DFT results

formula  space group  case  method  remark  result
Mg5Na  No. 191  -  DFT (PBEsol)  -  density 1.503 g/cm³; mean distance to the nearest neighbour 3.113 Å; lattice constant a 6.032 Å; lattice constant c 5.068 Å; mean distance from the Na site to its 18 nearest neighbours 3.787 Å
SrPO3  No. 139  -  DFT (PBEsol)  -  electron effective mass 0.33 m_e
Fe2Y3B2N3  No. 139  in the ferromagnetic phase  MS1  doubtful: it includes the strain energy of another functional's geometry  formation energy -1.19 eV/atom
Mg3Co2  No. 164  at the lattice parameters of Co2In3  PET-OMat-S (machine-learned potential)  -  elastic constant C11 -104.9 GPa; elastic constant C12 238.7 GPa; elastic constant C13 24.02 GPa; elastic constant C33 83.92 GPa; elastic constant C44 -12.55 GPa